Simulation summary

ZrCl4 adsorbed on bare Si(100), with buckled dimers (p(2×2)), coverage 0.85 per nm², reacted: split into ZrCl2 (on Si) and 2 × Cl (on Si), 2 Zr-Cl bonds opened by RPBE-D3//r²SCAN+rVV10 (remark: the same calculation in r2SCAN+rVV10 missed its lab check; other products may be lower) => reactive adsorption energy from the gas (negative if exothermic) -2.14 eV